Q: What does r2SCAN meta-GGA give for an O atom (bonded to 2 In and 2 Ga; to 1 In and 2 Ga without the defect; 2.94 Å from the defect) at an O vacancy holding one H (charge +1; as H on metal; the missing O was bonded to 1 In, 2 Ga and 1 Zn; nearest metals Ga at 1.8 Å, Zn at 2.2 Å, In at 2.4 Å, Ga at 3.1 Å and Zn at 3.5 Å) in a-InGaZnO (In:Ga:Zn = 2:3:1) (remark: such values missed their lab check; a learned potential made the glass; includes a lasting rearrangement of the glass)?
A: The ¹⁷O QCC (C_Q) is 2.74 MHz and the asymmetry parameter of the nuclear quadrupole interaction is 0.57.

Q: What does r2SCAN meta-GGA give for an O atom (bonded to 2 In and 1 Ga; 2.78 Å from the defect) at an O vacancy holding one H (charge -1; as H on metal; the missing O was bonded to 2 In and 1 Ga; nearest metals In at 1.6 Å, Ga at 1.8 Å, In at 2.5 Å, Ga at 3.1 Å and Ga at 3.3 Å) in indium gallium oxide (amorphous, 1 In per 2 Ga) (remark: such values missed their lab check; a learned potential made the glass; metals trap two of the electrons, and in HSE06 such forms are almost never as stable as charge +1)?
A: The ¹⁷O QCC (C_Q) is 4.48 MHz and the asymmetry parameter of the nuclear quadrupole interaction is 0.84.

Task: estimate the HSE06 on r2SCAN geometries result for an O atom (bonded to 3 Ga; 2.72 Å from the defect) at an O vacancy holding one H (charge +1; as H on metal; the missing O was bonded to 3 Ga; nearest metals Ga at 1.7 Å, Ga at 1.9 Å, Ga at 2.3 Å, Ga at 3.0 Å and Ga at 3.7 Å) in amorphous Ga2O3 (remark: such values missed their lab check; a learned potential made the glass).
Answer: ¹⁷O QCC (C_Q) 4.87 MHz

Q: What does r2SCAN meta-GGA give for an O atom (bonded to 1 Ga and 3 Zn; 2.91 Å from the defect) at an O vacancy (charge 0; the missing O was bonded to 1 Ga and 3 Zn; nearest metals Zn at 1.6 Å, Ga at 1.6 Å, Zn at 1.8 Å, Ga at 3.0 Å and Zn at 3.0 Å) in gallium zinc oxide (amorphous, 1 Ga per 1 Zn) (remark: such values missed their lab check; a learned potential made the glass)?
A: The ¹⁷O QCC (C_Q) is 2.41 MHz and the asymmetry parameter of the nuclear quadrupole interaction is 0.64.

Q: What does HSE06 on r2SCAN geometries give for an O atom (bonded to 2 Ga and 2 Zn; 3.01 Å from the defect) at an O vacancy (charge +2; the missing O was bonded to 1 In, 1 Ga and 1 Zn; nearest metals Ga at 2.0 Å, Zn at 2.3 Å, In at 2.8 Å, Ga at 3.1 Å and Zn at 3.1 Å) in a-InGaZnO (In:Ga:Zn = 1:4:1) (remark: such values missed their lab check; a learned potential made the glass; includes a lasting rearrangement of the glass)?
A: The ¹⁷O QCC (C_Q) is 4.52 MHz.

Task: estimate the r2SCAN meta-GGA result for an O atom (bonded to 3 In at 2.08 to 2.15 Å) in amorphous In-Ga-Zn oxide (In:Ga:Zn = 1:2:1) (defect-free, quenched sample 6) (remark: such values missed their lab check; a learned potential made the glass).
Answer: ¹⁷O QCC (C_Q) 4.51 MHz and asymmetry parameter of the nuclear quadrupole interaction 0.40

Task: estimate the r2SCAN meta-GGA result for an O atom (bonded to 2 In and 2 Zn; 3.76 Å from the defect) at interstitial H (charge -1; as a hydroxyl; nearest metals Zn at 2.4 Å, In at 2.6 Å, In at 2.6 Å, In at 2.7 Å and In at 2.9 Å) in indium zinc oxide (amorphous, 5 In per 1 Zn) (remark: such values missed their lab check; a learned potential made the glass; metals trap two of the electrons, and in HSE06 such forms are almost never as stable as charge +1; includes a lasting rearrangement of the glass).
Answer: ¹⁷O QCC (C_Q) 2.56 MHz and asymmetry parameter of the nuclear quadrupole interaction 0.80

Q: What does r2SCAN meta-GGA give for an O atom (bonded to 1 In and 2 Ga; 2.75 Å from the defect) at an O vacancy (charge 0; the missing O was bonded to 2 Ga and 2 Zn; nearest metals Zn at 1.5 Å, Ga at 1.5 Å, Zn at 2.3 Å, Ga at 2.3 Å and Ga at 3.5 Å) in a-InGaZnO (In:Ga:Zn = 1:3:2) (remark: such values missed their lab check; a learned potential made the glass)?
A: The ¹⁷O QCC (C_Q) is 4.88 MHz and the asymmetry parameter of the nuclear quadrupole interaction is 0.57.

Q: What does LAK on r2SCAN geometries give for an O atom (bonded to 3 In and 1 Ga; to 4 In without the defect; 2.54 Å from the defect) at interstitial H (charge -1; as H on metal; nearest metals In at 1.8 Å, In at 1.9 Å, Ga at 2.8 Å, In at 3.1 Å and In at 3.4 Å) in indium gallium oxide (amorphous, 3 In per 1 Ga) (remark: such values missed their lab check; a learned potential made the glass; usually not the lowest form at this charge)?
A: The ¹⁷O QCC (C_Q) is -3.32 MHz.

Task: estimate the LAK on r2SCAN geometries result for an O atom (bonded to 1 In and 3 Zn; 3.40 Å from the defect) at an O vacancy holding two H (charge 0; as two H on metals; the missing O was bonded to 2 In and 1 Zn; nearest metals Zn at 1.8 Å, In at 1.9 Å, In at 2.4 Å, In at 3.1 Å and Zn at 3.6 Å) in indium zinc oxide (amorphous, 1 In per 2 Zn) (remark: such values missed their lab check; a learned potential made the glass).
Answer: ¹⁷O QCC (C_Q) -3.41 MHz

Task: estimate the HSE06 on r2SCAN geometries result for an O atom (bonded to 1 Ga and 2 Zn; 3.06 Å from the defect) at an O vacancy holding one H (charge +1; as H on metal; the missing O was bonded to 2 Ga and 1 Zn; nearest metals Zn at 1.9 Å, Ga at 2.0 Å, Ga at 2.5 Å, Ga at 3.1 Å and Ga at 3.2 Å) in gallium zinc oxide (amorphous, 2 Ga per 1 Zn) (remark: such values missed their lab check; a learned potential made the glass).
Answer: ¹⁷O QCC (C_Q) 5.68 MHz

Task: estimate the r2SCAN meta-GGA result for an O atom (bonded to 1 Ga and 3 Zn; 3.22 Å from the defect) at an O vacancy with one H 2.3 Å away (charge -1; as H on metal; the missing O was bonded to 1 Ga and 3 Zn; the metals nearest to the vacant site are Ga at 1.5 Å, Zn at 1.7 Å, Zn at 1.7 Å, Zn at 2.6 Å and In at 3.4 Å) in a-InGaZnO (In:Ga:Zn = 1:3:6) (remark: such values missed their lab check; a learned potential made the glass; metals trap two of the electrons, and in HSE06 such forms are almost never as stable as charge +1).
Answer: ¹⁷O QCC (C_Q) -2.06 MHz and asymmetry parameter of the nuclear quadrupole interaction 0.22